Computed values

At the DD-r2SCAN level, phosphorus replacing selenium in zinc-blende ZnSe (F-43m) (total spin moment of 1 μB in the 0 charge state and 0 μB in the -1 charge state) (remark: from an extrapolated curve; such values missed their lab check) shows an E(q = 0, R_eq of q = -1) − E(q = 0, R_eq of q = 0) of 0.23 eV and a Huang–Rhys factor S for relaxation in charge state 0 from the geometry of charge state -1 of 13.
According to HSE, selenium replacing oxygen in β-Ga₂O₃ (4-coordinate O site, mean O–Ga bond length 2.01 Å, spin-only moments 0 μB (charge +6) and 1 μB (charge +5)) (remark: it has rearranged away from the named sites; one charge is never the lowest (negative U); an unsure charge correction; such values missed their lab check) has an E(q = +6, R_eq of q = +5) − E(q = +6, R_eq of q = +6) of 2.19 eV, a Huang–Rhys factor S for relaxation in charge state +6 from the geometry of charge state +5 of 41, an effective phonon energy at charge +6, +6/+5 configuration coordinate of 50 meV and an effective phonon energy at charge +5, +6/+5 configuration coordinate of 32 meV.
According to HISS, fluorine replacing nitrogen complexed with manganese replacing gallium in hexagonal GaN (total spin moment of 4 μB in the 0 charge state and 5 μB in the -1 charge state) (remark: one charge is never the lowest (negative U); may be a broken-symmetry spin state; it has rearranged away from the named sites; such values missed their lab check) has an E(q = 0, R_eq of q = -1) − E(q = 0, R_eq of q = 0) of 1.47 eV, a Huang–Rhys factor S for relaxation in charge state 0 from the geometry of charge state -1 of 66, an effective phonon energy at charge 0, 0/-1 configuration coordinate of 21 meV, an E(q = -1, R_eq of q = 0) − E(q = -1, R_eq of q = -1) of 1.06 eV, a Huang–Rhys factor S for relaxation in charge state -1 from the geometry of charge state 0 of 43 and an effective phonon energy at charge -1, 0/-1 configuration coordinate of 22 meV.
At the DD-r2SCAN level, phosphorus replacing carbon complexed with a carbon interstitial in 4H-SiC (C k-site, spin moment 1 μB at q = +2, 0 μB at q = +1, not the ground-state structure at q = +1 but a metastable one) (remark: the pair isn't bound at some charges; such values missed their lab check) shows an E(q = +2, R_eq of q = +1) − E(q = +2, R_eq of q = +2) of 0.61 eV, a Huang–Rhys factor S for relaxation in charge state +2 from the geometry of charge state +1 of 13, an effective phonon energy at charge +2, +2/+1 configuration coordinate of 42 meV, an E(q = +1, R_eq of q = +2) − E(q = +1, R_eq of q = +1) of 0.48 eV, a Huang–Rhys factor S for relaxation in charge state +1 from the geometry of charge state +2 of 9.4 and an effective phonon energy at charge +1, +2/+1 configuration coordinate of 45 meV.
At the DD-r2SCAN level, carbon replacing silicon complexed with germanium replacing silicon in β-Si₃N₄ (μ_tot(q = -2) = 0 μB, μ_tot(q = -3) = 1 μB, q = -2 in a metastable atomic configuration) (remark: one charge is never the lowest (negative U); such values missed their lab check) shows an E(q = -2, R_eq of q = -3) − E(q = -2, R_eq of q = -2) of 1.66 eV.
At the r²SCAN level, a hydrogen interstitial defect in 2H-MoS₂ (total spin moment of 0 μB in the +1 charge state and 1 μB in the 0 charge state) (remark: such values missed their lab check) shows an E(q = +1, R_eq of q = 0) − E(q = +1, R_eq of q = +1) of 0.59 eV.
At the HSE level, palladium replacing indium in bixbyite In₂O₃ (6-coordinate In site, mean In–O bond length 2.18 Å, spin-only moments 0 μB (charge +1) and 1 μB (charge 0)) (remark: from an extrapolated curve; such values missed their lab check) shows an E(q = 0, R_eq of q = +1) − E(q = 0, R_eq of q = 0) of 1.20 eV and a Huang–Rhys factor S for relaxation in charge state 0 from the geometry of charge state +1 of 29.
At the HISS level, cobalt replacing lanthanum in A-type La₂O₃ (μ_tot(q = -1) = 3 μB, μ_tot(q = -2) = 2 μB, q = -2 in a metastable atomic configuration) (remark: it has rearranged away from the named sites; from an extrapolated curve; such values missed their lab check) shows an E(q = -2, R_eq of q = -1) − E(q = -2, R_eq of q = -2) of 1.53 eV.
According to DD-r2SCAN, carbon replacing oxygen in ferroelectric orthorhombic HfO₂ (O site with Hf coordination number 4 and average bond distance 2.18 Å, supercell moment 0 μB for charge +6, 1 μB for charge +5, metastable atomic arrangement for charge +5) (remark: it has rearranged away from the named sites; one charge is never the lowest (negative U); an unsure charge correction; a lower structure may be missing; such values missed their lab check) has an E(q = +6, R_eq of q = +5) − E(q = +6, R_eq of q = +6) of 1.29 eV, a Huang–Rhys factor S for relaxation in charge state +6 from the geometry of charge state +5 of 36, an effective phonon energy at charge +6, +6/+5 configuration coordinate of 30 meV, an E(q = +5, R_eq of q = +6) − E(q = +5, R_eq of q = +5) of 1.14 eV, a Huang–Rhys factor S for relaxation in charge state +5 from the geometry of charge state +6 of 33 and an effective phonon energy at charge +5, +6/+5 configuration coordinate of 29 meV.
According to HSE, a vacancy of Ge in alpha-quartz GeO2 (P3121) (net spin 1 μB at charge -1 and 0 μB at charge -2, in a metastable form at charge -1) (remark: one charge is never the lowest (negative U); such values missed their lab check) has an E(q = -2, R_eq of q = -1) − E(q = -2, R_eq of q = -2) of 1.76 eV.
According to HSE, Pd on C's site in C (Fd-3m) (net spin 2 μB at charge 0 and 3 μB at charge -1) (remark: the spin is unsure; such values missed their lab check) has an E(q = 0, R_eq of q = -1) − E(q = 0, R_eq of q = 0) of 0.22 eV, a Huang–Rhys factor S for relaxation in charge state 0 from the geometry of charge state -1 of 5.3, an effective phonon energy at charge 0, 0/-1 configuration coordinate of 40 meV, an E(q = -1, R_eq of q = 0) − E(q = -1, R_eq of q = -1) of 0.20 eV, a Huang–Rhys factor S for relaxation in charge state -1 from the geometry of charge state 0 of 5.2 and an effective phonon energy at charge -1, 0/-1 configuration coordinate of 38 meV.
At the HISS level, a tantalum interstitial defect in alpha-Al₂O₃ (R-3c) (μ_tot(q = 0) = 1 μB, μ_tot(q = -1) = 2 μB, q = 0 in a metastable atomic configuration) (remark: one charge is never the lowest (negative U); the spin is unsure; from an extrapolated curve; such values missed their lab check) shows an E(q = -1, R_eq of q = 0) − E(q = -1, R_eq of q = -1) of 2.64 eV.
According to HSE, hafnium replacing aluminum complexed with a nitrogen vacancy defect in wurtzite AlN (total spin moment of 1 μB in the -1 charge state and 0 μB in the -2 charge state) (remark: such values missed their lab check) has an E(q = -1, R_eq of q = -2) − E(q = -1, R_eq of q = -1) of 0.65 eV, a Huang–Rhys factor S for relaxation in charge state -1 from the geometry of charge state -2 of 11, an effective phonon energy at charge -1, -1/-2 configuration coordinate of 49 meV, an E(q = -2, R_eq of q = -1) − E(q = -2, R_eq of q = -2) of 0.64 eV, a Huang–Rhys factor S for relaxation in charge state -2 from the geometry of charge state -1 of 11 and an effective phonon energy at charge -2, -1/-2 configuration coordinate of 50 meV.
According to r²SCAN, sulfur replacing oxygen in ordered Hf₀.₅Zr₀.₅O₂ (Pc) (O position, neighbour shell 2 Hf + 2 Zr averaging 2.19 Å, spin moment 1 μB at q = +5, 0 μB at q = +4, metastable at q = +4) (remark: it has rearranged away from the named sites; one charge is never the lowest (negative U); an unsure charge correction; a lower structure may be missing; from an extrapolated curve; such values missed their lab check) has an E(q = +5, R_eq of q = +4) − E(q = +5, R_eq of q = +5) of 1.39 eV.
At the DD-r2SCAN level, aluminum replacing zinc complexed with an oxygen interstitial in monoclinic InGaZnO₄ (P2/m) (ordered-cation model, N↑ − N↓ equivalent to 1 μB at q = 0 and 0 μB at q = -1) (remark: one charge is never the lowest (negative U); such values missed their lab check) shows an E(q = 0, R_eq of q = -1) − E(q = 0, R_eq of q = 0) of 1.43 eV, a Huang–Rhys factor S for relaxation in charge state 0 from the geometry of charge state -1 of 43, an effective phonon energy at charge 0, 0/-1 configuration coordinate of 30 meV, an E(q = -1, R_eq of q = 0) − E(q = -1, R_eq of q = -1) of 1.94 eV, a Huang–Rhys factor S for relaxation in charge state -1 from the geometry of charge state 0 of 56 and an effective phonon energy at charge -1, 0/-1 configuration coordinate of 32 meV.
At the HISS level, tantalum replacing titanium in rutile TiO₂ (P4₂/mnm) (total spin moment of 0 μB in the +1 charge state and 1 μB in the 0 charge state) (remark: depends on the cell's size; such values missed their lab check) shows an E(q = +1, R_eq of q = 0) − E(q = +1, R_eq of q = +1) of 1.10 eV, a Huang–Rhys factor S for relaxation in charge state +1 from the geometry of charge state 0 of 15, an effective phonon energy at charge +1, +1/0 configuration coordinate of 66 meV, an E(q = 0, R_eq of q = +1) − E(q = 0, R_eq of q = 0) of 0.94 eV, a Huang–Rhys factor S for relaxation in charge state 0 from the geometry of charge state +1 of 14 and an effective phonon energy at charge 0, +1/0 configuration coordinate of 62 meV.
According to HISS, gallium replacing silicon complexed with a hydrogen interstitial defect in zinc-blende Si₀.₅Ge₀.₅ (F-43m) (atomically ordered alloy, net magnetization 1 μB/cell (q = -1), 0 μB/cell (q = -2), metastable structure at q = -1) (remark: one charge is never the lowest (negative U); the pair isn't bound at some charges; such values missed their lab check) has an E(q = -1, R_eq of q = -2) − E(q = -1, R_eq of q = -1) of 0.14 eV, a Huang–Rhys factor S for relaxation in charge state -1 from the geometry of charge state -2 of 9.2, an effective phonon energy at charge -1, -1/-2 configuration coordinate of 15 meV, an E(q = -2, R_eq of q = -1) − E(q = -2, R_eq of q = -2) of 0.26 eV, a Huang–Rhys factor S for relaxation in charge state -2 from the geometry of charge state -1 of 12 and an effective phonon energy at charge -2, -1/-2 configuration coordinate of 23 meV.
According to DD-r2SCAN, an oxygen interstitial in baddeleyite (ZrO₂) (total spin moment of 0 μB in the 0 charge state and 1 μB in the -1 charge state) (remark: a lower electronic state was found; one charge is never the lowest (negative U); such values missed their lab check) has an E(q = 0, R_eq of q = -1) − E(q = 0, R_eq of q = 0) of 3.02 eV.
According to HISS, germanium replacing silicon complexed with an oxygen vacancy defect in quartz (SiO₂) (P3₂21) (total spin moment of 1 μB in the -1 charge state and 0 μB in the -2 charge state) (remark: the same atoms are lower as another defect; such values missed their lab check) has an E(q = -1, R_eq of q = -2) − E(q = -1, R_eq of q = -1) of 1.54 eV, a Huang–Rhys factor S for relaxation in charge state -1 from the geometry of charge state -2 of 58, an effective phonon energy at charge -1, -1/-2 configuration coordinate of 22 meV, an E(q = -2, R_eq of q = -1) − E(q = -2, R_eq of q = -2) of 1.61 eV, a Huang–Rhys factor S for relaxation in charge state -2 from the geometry of charge state -1 of 55 and an effective phonon energy at charge -2, -1/-2 configuration coordinate of 25 meV.
At the r²SCAN level, carbon replacing oxygen in wurtzite ZnO (P6₃mc) (total spin moment of 0 μB in the +4 charge state and 1 μB in the +3 charge state) (remark: the same atoms are lower as another defect; one charge is never the lowest (negative U); an unsure charge correction; from an extrapolated curve; such values missed their lab check) shows an E(q = +3, R_eq of q = +4) − E(q = +3, R_eq of q = +3) of 1.00 eV and a Huang–Rhys factor S for relaxation in charge state +3 from the geometry of charge state +4 of 55.
At the HISS level, a vacancy of O in cubic Sc2O3 (Ia-3) (net spin 0 μB at charge +2 and 1 μB at charge +1) (remark: such values missed their lab check) shows an E(q = +2, R_eq of q = +1) − E(q = +2, R_eq of q = +2) of 1.22 eV, a Huang–Rhys factor S for relaxation in charge state +2 from the geometry of charge state +1 of 25, an effective phonon energy at charge +2, +2/+1 configuration coordinate of 43 meV, an E(q = +1, R_eq of q = +2) − E(q = +1, R_eq of q = +1) of 1.22 eV, a Huang–Rhys factor S for relaxation in charge state +1 from the geometry of charge state +2 of 24 and an effective phonon energy at charge +1, +2/+1 configuration coordinate of 44 meV.
At the DD-RSH-CAM level, strontium replacing aluminum in tetragonal ordered AlSb₀.₅As₀.₅ (P-4m2) (chemically ordered alloy) (remark: unreliable, as a larger cell changes the relaxation energy greatly; this method missed its lab check on levels) shows a d_FC (electron capture, initial charge state 0) of 0.23 eV and an average phonon energy for electron capture in charge state 0 of 30 meV.
At the DD-r2SCAN level, Si on As's site next to a vacancy of As in zinc-blende GaAs (F-43m) (net spin 0 μB at charge +2 and 1 μB at charge +1) (remark: one charge is never the lowest (negative U); such values missed their lab check) shows an E(q = +2, R_eq of q = +1) − E(q = +2, R_eq of q = +2) of 0.54 eV, a Huang–Rhys factor S for relaxation in charge state +2 from the geometry of charge state +1 of 41, an effective phonon energy at charge +2, +2/+1 configuration coordinate of 13 meV, an E(q = +1, R_eq of q = +2) − E(q = +1, R_eq of q = +1) of 0.36 eV, a Huang–Rhys factor S for relaxation in charge state +1 from the geometry of charge state +2 of 29 and an effective phonon energy at charge +1, +2/+1 configuration coordinate of 12 meV.
At the HSE level, iron replacing boron in cubic BP (remark: unreliable, as a larger cell changes the relaxation energy greatly; this method missed its lab check on levels) shows a d_FC (electron capture, initial charge state +1) of 0.26 eV.